Simulation summary

| compound | space group | system | theory | remark | result |
|---|---|---|---|---|---|
| Si$_{0.5}$Ge$_{0.5}$(001)-(2×1) at the Si in-plane lattice parameter (ε = −2.0%), otherwise clean | - | reaction PCl2* → PCl* + Cl* (decomposition of an adsorbed fragment; the group's Cl moves to a surface Si atom that is two bonds from its site, and its P atom bonds to a surface Si atom that is bonded to its site) at the two atoms of one dimer (Si-PCl2 and Si-Cl), 2.36 nm² cell | r2SCAN+rVV10 | its electronic state is in doubt; one random arrangement of the alloy | zero-point vibrational energy correction to E$_a$, relative to an intermediate -0.03 eV |
| clean GaSb(110) | - | etch step *SbH + HBr(g) → Br (on 1 Ga) + *SbH-H (HBr splitting its H-Br bond; once the site has reacted with 1 HBr), 1.58 nm² cell | r2SCAN+rVV10 | - | new Sb-H bond length in the product 1.75 angstrom |
| a-In-Zn-O (cation ratio In:Zn = 1:3) | - | O atom (bonded to 4 Zn at 1.90 to 2.02 Å), defect-free, quenched sample 6 | r2SCAN with semicore states | such values missed their lab check; a learned potential made the glass | C_Q (e²qQ/h) of ¹⁷O 1.66 MHz |
| 2H-tungsten diselenide | - | pair made of N on the Se site and N on the Se site, 2H polytype, at the measured lattice, charge 0, Cs symmetry, local vibrational mode: the 7th highest of 8, mostly of atoms other than the defect's N and N, in a phonon gap | r²SCAN | - | mode KE fraction on one W at 2.02 Å from defect N (3rd highest of 3 values) 0.06 |
| polar orthorhombic (Pca21) ZrO$_2$ with Y on 6.25% of the cation sites and Nb on 6.25% of the cation sites | - | (001) film at +2% biaxial strain, one quasi-random Zr28Y2Nb2O64 cell, uniform polarization reversal through the tetragonal structure | GGA-PBEsol | not checked against measurements; the tetragonal structure is no minimum here, so the path may pass by others | switching barrier E$_b$ 13.8 meV per formula unit; ΔE(reversed − initial), same dopant site occupancy -3.0 meV per formula unit; ½ΔP on switching, c-axis component 45.2 μC cm⁻² |
| rock-salt magnesium oxide | - | pair made of B on the Mg site and N on the O site, charge +1, spin 1/2, about Cs symmetry, nucleus: Mg with 5 O at 1.99 to 2.18 Å, 1 N at 2.23 Å and 1 B at 2.46 Å, 2.23 Å from the atom with the most spin, mean of 2 alike | HSE | this charge is never the stable one | magnesium-25 quadrupole coupling constant eQV_zz/h 1.96 MHz; EFG asymmetry (V$_{xx}$ − V$_{yy}$)/V$_{zz}$ 0.25; local spin population from Voronoi analysis 0.011 electrons; atomic p spin population ρ$_p$ (PAW sphere) 0.002 electrons; N$_d$↑ − N$_d$↓ in the atom's PAW sphere 0.002 electrons |
| 4H-silicon carbide | P6$_3$mc | pair made of Si on the C site and a vacancy on the C sublattice, on the hexagonal site of C and the quasi-cubic site of C, net spin 1 μB at charge +1 and 0 μB at charge 0, in a metastable form at charge +1 | HSE | such energies were too low in their lab check | E$_{em}$ for electron capture at q = +1 (vertical, if radiative) 1.30 eV; vertical defect-to-conduction-band transition energy, initial charge 0 2.43 eV; vertical emission energy for radiative hole capture at charge state 0 0.71 eV; vertical optical ionization energy, hole to the valence band, initial charge state +1 1.84 eV |
| magnesium at the coincidence interface of iridium (111) with silicon-terminated 3C-SiC(111) | - | one solute atom per 0.77 nm², matched at 4:3 surface cells, rotated by 30°, SiC strained by 1.9% and 1.9% | r²SCAN | not checked against measurements; an idealized interface, with no sites tried inside the SiC | impurity segregation energy from substitutional solution in bulk iridium, energetically most favourable site (negative if bound) -0.62 eV |
| interstitial O near the interface of monoclinic HfO2(001) on amorphous SiO2 | - | 6.3 Å into the monoclinic HfO2 from interface 1, bonded to 3 Hf + 1 O at charge +2, bonded to 3 Hf at charge -2 | r²SCAN | one site in one model; a metastable level in HSE06; the same calculation in HSE06 missed its lab check | defect level (+2/+1) measured from the valence band edge of monoclinic HfO$_2$ 0.78 eV; defect level (+1/0) measured from the valence band edge of monoclinic HfO$_2$ 0.52 eV; defect level (0/-1) measured from the valence band edge of monoclinic HfO$_2$ 1.62 eV |
| 2H-aluminum nitride | - | pair made of B on the Al site and Ca on the Al site, in its lowest form at each charge | HSE | not checked against measurements | minimum eigenvalue of the elastic dipole tensor P(q = -1), electron chemical potential at the VBM (positive for a defect that expands the host) -3.9 eV; middle of the three eigenvalues of the elastic dipole P, charge state q = -1, Fermi level pinned at the VBM, P > 0 for expansion 8.6 eV; highest principal component of the elastic dipole tensor, P$_{max}$ (charge state -1, Fermi level at the valence band maximum, positive for expansion of the host) 23.3 eV |
| H at the Cu Σ11 (332) symmetric tilt GB with [1$\bar{1}$0] tilt axis (fcc) | - | one solute atom per 1.20 nm² | r²SCAN | this method missed its lab check | energy change on moving the solute from an interstitial site in bulk Cu to the most stable segregation site -0.18 eV |
| Hf | P63/mmc | Na on Hf's site | optB86b-vdW on r2SCAN geometries | not checked against measurements | solution energy of Na relative to bulk Na 1.82 eV |
| low-cristobalite SiO$_2$ (101) facet terminated by single silanols at 4.9/nm² | - | adsorbed product of the step O-Zr(MeCp)2(OMe)* + O3 → O-Zr(MeCp)(OMe)(MeCpO3)* (earlier: Zr(MeCp)2Me(OMe) binds at O-H and loses Me as CH4), coverage 0.61 per nm² | r2SCAN on r2SCAN+rVV10 geometries | the product may have lower forms | adsorption-induced vacuum level shift ΔE$_{vac}$ (relative to the surface without adsorbate) -0.88 eV |
| CoCp(CO)2 adsorbed on bare hexagonal La2O3(0001) | - | coverage 0.83 per nm², intact | r2SCAN+rVV10 | - | surface preparation energy (distortion to the adsorption geometry) 0.97 eV; adsorbate contribution to the deformation energy 1.69 eV; interaction energy of the deformed adsorbate and surface -3.80 eV; nonlocal dispersion component of E$_{ads}$ -0.53 eV |
| vacant Si site near the interface of Al$_2$O$_3$ on 4H-SiC(0001) | - | 0.8 Å into the 4H-SiC from interface 1, the Si face, (0001), of 4H-SiC against Al2O3, at a site bonded to 3 C + 1 O | TASK | one site in one model; the defect moves or rebonds away from this site; includes a wider rearrangement of the stack; not converged with the cell's size; a broken-symmetry spin state; the same calculation in HSE06 missed its lab check | effective correlation energy U for defect charge q = -2 -0.92 eV |
| decomposition of surface-bound NbI$_5$ to surface-bound NbI$_4$ and I on Si-terminated NbSi$_2$(10$\bar{1}$2) bearing an I precoverage of 5.2 per nm² | - | 1.53 nm² cell | RPBE//rev-vdW-DF2 | any barrier to entering the layer is left out; only an estimate, as no saddle converged; the top lies below the separated reactants or products | apparent activation energy relative to the gas-phase reactant -0.10 eV |
| Si | Fd-3m | Mn on Si's site at the 90° Shockley partial, Burgers vector 1/6⟨112⟩, line along ⟨110⟩, glide plane (111), core structure: glide set, with the single-period reconstruction, one defect per 15.4 Å of line | r²SCAN | this method missed its lab check | defect–dislocation interaction energy at defect charge q = 0, with attraction counted as positive 1.42 eV; defect–dislocation interaction energy at defect charge q = -1, with attraction counted as positive 1.45 eV |
| amorphous In2O3 | - | O atom (bonded to 4 In; 2.64 Å from the defect) at an O vacancy with one H 2.6 Å away (charge -1; as H on metal; the missing O was bonded to 4 In; the metals nearest to the vacant site are In at 1.8 Å, In at 2.1 Å, In at 2.3 Å, In at 3.0 Å and In at 3.9 Å) | LAK on r2SCAN geometries | such values missed their lab check; a learned potential made the glass; it may ionize in a larger cell; metals trap two of the electrons, and in HSE06 such forms are almost never as stable as charge +1 | C_Q (e²qQ/h) of ¹⁷O 1.83 MHz |
| amorphous InGaZnO4 with 6.9 OH per nm² | - | loss peak (mostly the O-H stretch of OH bonded to Ga) in the infrared difference spectrum (after less before, reacting groups only, field normal to the surface, 20 cm-1 line width) of the step O-H* + O-SiH3* → (O)2SiH2* + H2 (earlier: SiH3(NiPr2) binds at O-H and loses NiPr2 as HNiPr2), 1.2 nm² cell | r2SCAN+rVV10 | such values missed their lab check in r2SCAN+rVV10; one small patch, and a learned potential made the glass; the product may have lower forms | harmonic frequency 3804 cm⁻¹ |
| gas-phase reaction SiCl3(CH2CH2CH3) + SiH(OSiH3)3 → SiHCl2(CH2CH2CH3) + SiCl(OSiH3)3 | - | second reactant: a molecular model of a hydride; surface modeled: silica | ωB97M-V//ωB97X-D3(BJ) | not checked against measurements | Gibbs free energy of reaction at 100 °C and 1 bar -10.4 kJ mol⁻¹; Gibbs free energy of reaction at 200 °C and 1 bar -11.1 kJ mol⁻¹; Gibbs free energy of reaction at 300 °C and 1 bar -11.6 kJ mol⁻¹; Gibbs free energy of reaction at 400 °C and 1 bar -12.1 kJ mol⁻¹ |
| CF3 adsorbed on amorphous Al2O3 with 7.2 OH per nm² | - | coverage 0.90 per nm², intact | rev-vdW-DF2//r2SCAN+rVV10 | not checked against measurements; one small patch, and a learned potential made the glass; the surface is metastable, as it has a lower form | adsorbate binding energy E$_b$ (more negative = stronger binding) -0.30 eV |
| hexagonal Ru (ruthenium) | P6$_3$/mmc | silver atoms randomly occupying ruthenium lattice sites, 3.1 per 100 lattice sites | GGA-PBEsol | - | minimum Ag–Ag nearest-neighbor distance 2.65 angstrom; closest Ag···Ru contact 2.67 angstrom; minimum Ru–Ru nearest-neighbor distance 2.54 angstrom |
| N vacancy with added H near the Al$_2$SiO$_5$/GaN(0001) interface | - | 1.5 Å into the GaN from interface 1, the Ga face, (0001), of GaN against Al2SiO5 | r²SCAN | one site in one model; the passivant doesn't stay bonded at the defect; includes a wider rearrangement of the stack; its depth differs with its charge; the same calculation in HSE06 missed its lab check | defect transition level (+4/+2) above E$_V$ of GaN 1.21 eV; defect transition level (+2/0) above E$_V$ of GaN 2.00 eV |
| a-In-Zn-O (cation ratio In:Zn = 1:1) | - | O atom (neighbours Zn at 1.84 Å (which has 4 O), Zn at 1.90 Å (4 O), In at 2.09 Å (5 O)), defect-free, quenched sample 5, 1 eV broadening, energy scale calibrated to ZnO's measured peak | r2SCAN with a full core hole | not checked against measurements; a learned potential made the glass | cross section at the 1st of 4 maxima in the O K-edge NEXAFS spectrum 0.80 Mb; peak absorption cross section at the oxygen K edge (2nd peak out of 4) 0.85 Mb; σ$_{peak}$ (O K-edge XAS, peak 3 of 4) 0.56 Mb; cross section at the 4th of 4 maxima in the O K-edge XANES 0.33 Mb |